pristine iridium (111) substrate, surface Ir atom (bonded to 9 Ir, and to N of the adsorbate; 0.2 Å above the adsorbate-free surface's top heavy atom; one of 2 alike) beside intact adsorbed Zr(NMe2)4, at a coverage of 0.98/nm² by r²SCAN ΔSCF on r²SCAN+rVV10 geometries (remark: its lab check passed, but had no case like this) → Ir 4f7/2 BE (vs. EF, one-point calibration to experiment) 60.69 eV, EB(Ir 4f7/2) − EB(substrate Ir 4f7/2) -0.12 eV, Ir 4f7/2 BE shift from the substrate line (initial-state part only) -0.22 eV, Ir 4f7/2 final-state shift vs. the substrate line 0.10 eV